Simulation summary

Formula; Symmetry; Case; Functional; Remark; Result
H3O⁺-mediated hydrolysis of the Si–O bond of the SiO_xN_y model cluster SiF3-OSi(NH2)3 in water; -; 3 further explicit waters, etchant at 1 mol/L, associative path; LC-ωPBE-D3(BJ)/SMD//B3LYP-D4; "this method missed its lab check; no saddle was found, so a constrained structure stands in for it"; first transition-state free energy referenced to the reactants at infinite separation (silicon–oxygen bond formation, 25 °C) 4.0 kJ/mol
gaseous [AlI3]2; -; name: aluminium triiodide dimer; B2GP-PLYP-D3(BJ)//ωB97X-D3(BJ); not checked against measurements; "adiabatic ionization energy (rearranged cation) 8.43 eV; vertical electron affinity (VEA) 0.73 eV; EA_ad (rearranged anion structure) 2.13 eV; vertical detachment energy (VDE) of the structurally rearranged anion 4.24 eV"
hfac* → CF3C(O)CC(CF3)O* + H* on the Rh(211) surface; -; hfac: hexafluoroacetylacetonate; optB88-vdW//rev-vdW-DF2; not checked against measurements; reaction energy at infinite separation of the adsorbed species 0.41 eV
4H-SiC; P6_3mc; B dopant on a C site adjacent to an O dopant on a C site, 4H polytype, charge +1, on the C site with 4 Si at 1.89 Å and the C site with 4 Si at 1.88 to 1.90 Å, atom: O with 4 Si at 1.89 to 2.33 Å, part of the defect; PBEsol ΔSCF on r²SCAN geometries; such values missed their lab check; O 1s BE shift referenced to the oxygen-on-carbon defect with charge +2 -0.57 eV
CN⁻ formation by electron attachment to gas-phase HNC with loss of a neutral hydrogen atom; -; parent molecule: hydrogen isocyanide; r²SCAN-D4//ωB97X-D3(BJ); not checked against measurements; thermochemical threshold E_th(0 K) 0.91 eV
interstitial F at the coincidence interface of Si-terminated CoSi2(111) with β-Si3N4(0001); -; one solute atom per 0.49 nm², matched at 4:1 surface cells, rotated by 0°, Si3N4 strained by -1.2% and -1.2%; RPBE; "the same calculation in r2SCAN missed its lab check; an idealized interface, with no sites tried inside the Si3N4; the fracture surfaces are metastable"; Δ(2γ_int) per solute atom in the Rice-Wang model, solute on the CoSi2 fracture surface (negative = embrittling) -1.75 eV
gas-phase reaction GeH2(SMe2) → GeH2 + Me2S; -; -; PBE0-D3(BJ); not checked against measurements; "DH_298 (bond dissociation enthalpy) 109.0 kJ/mol; entropy change of the reaction at 298 K and 1 bar 139 J/(mol K)"
V_O with added H near the a-SiO2/a-InGaZnO4 interface; -; 1.3 Å into the amorphous InGaZnO4 from interface 1; HISS; "one site in one model; a lower structure may be missing; the passivant doesn't stay bonded at the defect; includes a wider rearrangement of the stack; not checked against measurements"; "binding energy E_b referenced to an isolated H atom, positive for a bound state, with the defect charge unchanged at +2 2.21 eV; dissociation energy for release of a free H atom, E_F = E_VBM of a-InGaZnO4 6.12 eV; dissociation energy for release of a free H atom, E_F at midgap of a-InGaZnO4 4.34 eV"
two-atom system of uncharged Ar and Mo in free space; -; lowest electronic state found, classical scattering by the repulsive part of the potential, by centre-of-mass energy; scalar-relativistic r²SCAN; not checked against measurements; "elastic momentum-transfer cross section Q_m at 100 eV 4.09 Å²; elastic momentum-transfer cross section Q_m at 300 eV 2.45 Å²; elastic momentum-transfer cross section Q_m at 1000 eV 1.26 Å²; elastic momentum-transfer cross section Q_m at 3000 eV 0.606 Å²"
one Cs atom on free-standing monolayer h-BN with a single B vacancy; -; where it lands, in a periodic sheet of 71 atoms; r²SCAN+rVV10; -; "ε_HOMO relative to E_vac on the atom's side -4.87 eV; lowest unoccupied molecular orbital (LUMO) energy with respect to the vacuum on the atom's side of the sheet -2.79 eV"
bare cobalt(0001); -; "reaction EtOH → C2H5O* + H* (by C-H scission; EtOH = ethanol), 0.84 nm² cell"; optB88-vdW//r²SCAN+rVV10; r2SCAN+rVV10 missed its lab check on barriers; "surface reaction barrier starting from the adsorbed state 0.94 eV; transition-state energy referenced to the reactants at infinite separation 0.25 eV"
wurtzite-type CoO(0001) surface with a bridging OH coverage of 5.7 nm⁻² (model of the native oxide of Co); -; reaction O-H* + Hf(OiPr)4 → O-Hf(OiPr)3* + iPrOH (Hf(OiPr)4 = tetraisopropoxohafnium), 1.40 nm² cell, gas at 10 Pa; transition-state theory on HSE06-D3(BJ)//r²SCAN+rVV10; "r2SCAN+rVV10 missed its lab check on sticking probabilities; includes a rearrangement of the surface"; "log10 of the net turnover frequency in s⁻¹ at 150 °C, neglecting competing reactions 4.1; log10 of the net turnover frequency in s⁻¹ at 250 °C, neglecting competing reactions 4.1; log10 of the net turnover frequency in s⁻¹ at 350 °C, neglecting competing reactions 4.0; log10 of the net turnover frequency in s⁻¹ at 450 °C, neglecting competing reactions 4.0"
oxidation of the Ge–H bond in the Ge cluster model Ge(GeH3)(OH)2-H by H2O2 in aqueous solution; -; 3 further explicit waters, etchant at 1 mol/L, one-step oxidation; ωB97M-V/SMD//B3LYP-D4; this method missed its lab check; "free energy of the pre-reaction complex with respect to the isolated reactants at 25 °C 17.9 kJ/mol; ΔG(separated reactants → product complex) at 25 °C -362.9 kJ/mol"
amorphous HfO2 on amorphous In2O3; -; "In atom (bonded to 6 O at 2.16 to 2.36 Å; 7.0 Å into the amorphous In2O3 from the interface) in a stack"; HSE; one small model of the interface; net charge on In from ground-state IAO population analysis 1.23 e
single Cl atom inserted into amorphous Ti37Al27C36; -; in one cell, at the most stable site, with nearby atoms Al 2.34, Ti 2.58, Al 2.62, Al 2.69 Å away, without zero-point energy; r²SCAN; "not checked against measurements; a site's energy may be too low, if the glass itself settled; a most stable site has a host atom moved to another place, and a lower one may have been missed; a learned potential made the glass"; solution energy per atom at the most stable site relative to Cl2 gas -0.45 eV
near-interface Ge dangling bond (back bonds: 2 Ge, 1 O) in Al2O3 on Ge(001); -; 0.3 Å into the Ge from interface 2, the lower (001) face of Ge against Al2O3, total charge +1, reaction: Ge-H → bare Ge + H in a nearby bond; r²SCAN; "one path at one site in one model; a route with other bond changes is lower; a carrier stays in the bands, so the reacting atoms have another charge; not checked against measurements"; "barrier for the forward reaction 1.78 eV; E_a,rev 0.37 eV"
boron–fluorine bond rupture by water in [B(OH)F2–F]⁻(aq); -; 3 further explicit waters, in pure water, dissociative path; r²SCAN-D4/SMD//B3LYP-D4; "this method missed its lab check; rough, as its top isn't a saddle"; "Gibbs energy of activation at 25 °C taken as the largest increase from the reactants or any preceding minimum 81.0 kJ/mol; log10 of the Eyring rate constant per bond (s⁻¹) in pure water at 25 °C -1.4"
amorphous InGaZnO4; -; "Zn atom (bonded to 4 O; 2.11 Å from the defect) at an O vacancy (charge +2; the missing O was bonded to 1 In, 1 Ga and 2 Zn; nearest metals Ga at 2.0 Å, Zn at 2.1 Å, Zn at 2.2 Å, In at 2.4 Å and Ga at 3.5 Å)"; LAK on r²SCAN geometries; "such values missed their lab check; a learned potential made the glass"; QCC C_Q for Zn-67 24.2 MHz
α-Al2O3; R-3c; Cl on O's site next to interstitial O, charge +1; r²SCAN; -; "atoms-in-molecules (AIM) charge of one aluminum atom 1.4 Å from the defect's center 2.49 e; atoms-in-molecules (AIM) charge of one oxygen atom 1.4 Å from the defect's center -0.83 e; atoms-in-molecules (AIM) charge of one oxygen atom 1.7 Å from the defect's center -0.94 e; atoms-in-molecules (AIM) charge of one aluminum atom 2.2 Å from the defect's center 2.49 e; atoms-in-molecules (AIM) charge of one oxygen atom 2.2 Å from the defect's center -1.67 e; atoms-in-molecules (AIM) charge of one oxygen atom 2.3 Å from the defect's center -1.67 e"
surface reaction Si2H6* → 2 SiH3* over the Si-terminated (112) plane of tetragonal MoSi2; -; -; RPBE//rev-vdW-DF2; "DFT didn't follow the whole path; the reactant is unbound in this method, so this means little"; intrinsic activation energy of the surface step, from the adsorbed reactant 0.73 eV
gaseous Ga(NH3)⁻; -; triplet, in loosely held pieces, anion of: amminegallium; ωB97X-D3(BJ); -; distance between Ga and N 3.284 Å
bare anatase TiO2(001) surface; -; etch step CF4(g) → CF3 (on 1 O and 1 Ti) + F (on 1 Ti) (CF4 breaking its C-F bond), 1.28 nm² cell; r²SCAN+rVV10; the saddle covers only a later part of the step; "interatomic F-C distance in the activated complex (bond cleaved by the reaction) 1.94 Å; lower bound on the imaginary frequency of the transition state 334 cm^-1"
titanium-doped HfO2 in the polar Pca2_1 phase, Ti on 6.25% of cation sites; -; (001) film at -1% biaxial strain, one quasi-random Hf30Ti2O64 cell, uniform polarization reversal through the tetragonal structure; r²SCAN+rVV10; -; "average anion displacement during polarization switching, measured against the cations 0.588 Å; effective charge of an anion over its travel -1.99 e"
uncovered W(110) vs. NH2/NH-terminated amorphous Si3N4 (4.3 and 4.3 per nm² respectively); -; "initial uptake of tetrakis(dimethylamido)hafnium after the inhibitor N,N-dimethylaniline (100 Pa; a layer with a one-molecule gap in each cell wherever it stays), precursor at 10 Pa"; transition-state theory on rev-vdW-DF2//r²SCAN+rVV10 (no better than guessing on published processes); "this method missed its lab check on sticking probabilities; first steps on ideal surfaces, not a film's selectivity; one patch of a glass that a learned potential made; the slab has a lower form; this approach missed its lab check on selectivity; uptake on W(110) is rough"; "orders of magnitude by which uptake on W(110) is faster than on Si3N4 at 150 °C -1.9; orders of magnitude by which uptake on W(110) is faster than on Si3N4 at 250 °C -1.6; orders of magnitude by which uptake on W(110) is faster than on Si3N4 at 350 °C -1.3"